## As2La4SeSi (space group P2/m, #10), Sb substituting for Si (Sb(Si)), sublattice concentration 1/4
HSE results
remark: doubtful: it includes the strain energy of another functional's geometry
substitution energy: -1.73 eV